Calculated properties

1. bare TiN(100) versus amorphous Al2O3 with 7.2 OH per nm², initial uptake of dicarbonyl(methylcyclopentadienyl)(nitrosyl)molybdenum with no inhibitor, precursor at 10 Pa: transition-state theory on optB88-vdW//r2SCAN+rVV10 (no better than guessing on published processes) (remark: r2SCAN+rVV10 missed its lab check on sticking probabilities; first steps on ideal surfaces, not a film's selectivity; one patch of a glass that a learned potential made; the slab has a lower form; this approach missed its lab check on selectivity; uptake on TiN(100) may be too high) log10 of the uptake rate on TiN(100) over that on Al2O3 at 150 °C 7.7, log10 of the uptake rate on TiN(100) over that on Al2O3 at 250 °C 6.7, log10 of the uptake rate on TiN(100) over that on Al2O3 at 350 °C 6.2